First-principles data

Au3LiNa2C6 [R32] / r2SCAN / average electron effective mass: 0.30 mₑ
AuBa2N [R3m] / LAK (remark: doubtful: it includes the strain energy of another functional's geometry) / heat of formation: -0.77 eV atom⁻¹
GaInSc2N4 [P3m1], [0001] axis strained by +1.6%, remaining dimensions unchanged / evGW0@r²SCAN / calculated minimum vertical band gap: 2.439 eV
stannite CdCu2SiTe4, under uniaxial strain of -2% in the [100] direction / HSE06 / V/N: 28.1 Å³ per atom